Calculations on an ultrathin sheet of monoclinic WMoSe2Te2 (space group C2/m, No. 12) (number of layers: 1) with r2SCAN+D3(BJ) (remark: doubtful) yield an ionization energy of 5.60 eV.

Calculations on the (11-20) surface of rhombohedral Sn2Ge3Se2Te3 (space group R3m, No. 160) (t_film = 8.3 Å) with rMS-RPBEl yield an ionization energy of 4.63 eV.

With LDA+U, we obtain for an ultrathin sheet of monoclinic CoTeI (space group C2/m, No. 12) (number of layers: 3) an ionization energy of 4.83 eV.

With HSE06, we obtain for the (0001) surface of rhombohedral NiGeO3 (space group R-3, No. 148) (t_film = 4.5 Å) an ionization energy of 6.69 eV.

With HSE06, we obtain for the (1 0 0) surface of tetragonal Sr2GaNbO6 (space group I4/m, No. 87) (t_film = 8.3 Å) an ionization energy of 6.79 eV.

Calculations on the (1 1 0) surface of orthorhombic antimony oxysulfide (space group Cmc2_1, No. 36) (t_film = 14.8 Å) with mTASK yield an ionization energy of 5.74 eV.

Calculations on the (0 0 1) surface of monoclinic LaPbO2Cl (space group P2_1/m, No. 11) (t_film = 15.8 Å) with WC yield an ionization energy of 5.17 eV.

Calculations on the (0 1 0) surface of orthorhombic LiMgInO3 (space group Imm2, No. 44) (t_film = 6.4 Å) with MGGAC yield an ionization energy of 5.75 eV.